r²SCAN predicts that MgMoN2 (P63/mmc) (+1.6% biaxial strain in the (11-20) plane) (remark: without LO-TO splitting) has a maximum zone-center phonon frequency (no LO-TO splitting) of 769 cm⁻¹. optB86b-vdW gives Ti3Mo3Si4 (Amm2) a N(E) within ~0.2 eV of E_F of 0.740 states/eV per atom. GGA-PBEsol predicts that HfZr2SiC4 (P3m1) (+1.5% biaxial strain in the (11-20) plane) (remark: doubtful) has a mean clamped-ion dielectric constant of 15.45 and a n_∞ (orientational average) of 3.930. GGA-PBEsol gives RbAuSeTe2 (C2/c) a volume of 33.1 Å3/atom. PET-OMAD-S (machine-learned potential) gives Sc2CuSi2 (P4/mbm) an elastic tensor component C44 of 96.62 GPa, a Poisson's ratio (Voigt–Reuss–Hill average) of 0.208, a longitudinal wave speed c_L in a polycrystal of 6.824 km/s, a transverse sound velocity v_t of the polycrystalline aggregate of 4.144 km/s and a θ_D from elastic constants of 540.0 K. PET-OMAD-S (machine-learned potential) gives Al3BP4 (Pmm2) a formation enthalpy of -0.40 eV/atom. r2SCAN+D3(BJ) predicts that CdI2-type titanium(IV) telluride (shear strain of +3% between the [1-100] and [11-20] directions) (remark: without LO-TO splitting) has a maximum zone-center phonon frequency (no LO-TO splitting) of 274 cm⁻¹. HSE06 predicts that Al2AuZn3 (R-3m) (on the lattice of Mg2AuZn3) has a N(E) within ~0.2 eV of E_F of 0.294 states/eV per atom. GGA-PBEsol gives GdTeSe2O (P4/nmm) a volume of 21.8 Å3/atom. HSE06 predicts that Zr3SSeTe4 (P3m1) (+2% biaxial (0001) strain at constant perpendicular cell length) has a computed VBM–CBM gap of 0.00 eV. SCAN+rVV10 gives Cd4Zn2Se3STe2 (C2) (remark: doubtful: it includes the strain energy of another functional's geometry) a mixing energy relative to Cd2ZnS2Te and Cd2ZnSe2Te in the I-4m2 structure of 1.372 meV per atom. HSE06 predicts that InGa3AlN5 (R3m) (-1.6% biaxial strain in the (0001) plane) has a lattice strain Δd/d_0 of the (0001) planes of 0.730 %.